1. amorphous InGaZnO4 of low density (5.53 g/cm³), Ga atom (bonded to 4 O; 3.83 Å from the defect) at interstitial H (charge -1; as H on metal; nearest metals In at 1.9 Å, In at 2.0 Å, Zn at 2.2 Å, Ga at 3.2 Å and Zn at 3.3 Å): r2SCAN meta-GGA (remark: not checked against measurements; a learned potential made the glass; usually not the lowest form at this charge; without the cell's charged background, about 0.2 eV higher per unit of positive charge; with the core hole its sign may differ) initial-state Ga 1s core-level shift (CLS) from the mean Ga binding energy in the defect-free film 0.28 eV, initial-state Ga 1s core-level shift (CLS) from the same atom's binding energy in the pristine structure 0.03 eV